Computed values

| Crystal | Symmetry | System | Method | Surface energy γ [J/m^2] |
|---|---|---|---|---|
| GdMgIn | P-62m | (10-10) surface | r²SCAN+rVV10 | 1.3 |
| monoclinic sodium gallium sulfide (Na₃GaS₃) | P2₁/c | (110) surface plane | r²SCAN | 0.3 |
| triclinic calcium iridium vanadium oxide (Ca₇Ir₁₆VO₄₈) | P1 | (110) surface plane | r²SCAN | 0.9 |
| triclinic Bi₂₄RuSb₇S₄₈(111) surface | P1 | - | r²SCAN+rVV10 | 0.3 |
| cubic TiMnBe₄ intermetallic | F4̄3m | (110) surface plane | r²SCAN | 2.8 |
| tetragonal AgCuHgSnS₄(101) surface | I4̄ | - | r²SCAN | 0.4 |
| tetragonal cadmium chloride (CdCl₂) | I4̄2d | (112) surface plane | r²SCAN+rVV10 | 0.2 |
| rhombohedral barium iridium oxide (Ba₄IrO₆) | R3̄c | (112̄0) surface plane | r²SCAN+rVV10 | 0.9 |
| monoclinic Sc₅Cu₂ intermetallic | C2/c | (100) surface plane | r²SCAN | 1.4 |
| Pr2O2S | P-3m1 | (01-11) surface | r²SCAN | 0.7 |
| Zr4TaAl3 | I4/mcm | (411) surface | r²SCAN | 1.9 |
| cubic ScPd₆Cu intermetallic | Fm3̄m | (100) surface plane | r²SCAN | 1.7 |
| orthorhombic HfPtZn intermetallic | Pnma | (102) surface plane | r²SCAN | 1.7 |
| monoclinic Mg₃SeS₂(101) surface | Cc | - | r²SCAN | 0.6 |
| orthorhombic zirconium rhodium germanide (ZrRhGe) | Pnma | (210) surface plane | r²SCAN | 1.8 |
| orthorhombic La₃AsN₂(111) surface | Pmmn | - | r²SCAN | 0.8 |
| tetragonal ordered Hg₀.₂₅Cd₀.₇₅Te(110) surface | I4̄2m | - | r²SCAN+rVV10 | 0.3 |
| rhombohedral thallium bismuth selenide (TlBi₂Se₄) | R3̄m | (0001) surface plane | r²SCAN+rVV10 | 0.2 |
| orthorhombic Hf₄PdCu intermetallic | Cmmm | (131) surface plane | r²SCAN | 1.8 |
| monoclinic tantalum dioxide (TaO₂) | P2₁/c | (001) surface plane | r²SCAN | 1.3 |
| ZrNb2 | I4/mmm | (110) surface | r²SCAN | 1.9 |
| hexagonal ZrFe₆Sn₆ intermetallic | P6/mmm | (112̄0) surface plane | r²SCAN | 1.2 |
| tetragonal barium gallium aluminum sulfide (BaGaAlS₄) | P4/nbm | (310) surface plane | r²SCAN | 0.4 |
| orthorhombic copper mercury aluminum telluride (CuHg₂AlTe₄) | Pmn2₁ | (010) surface plane | r²SCAN+rVV10 | 0.3 |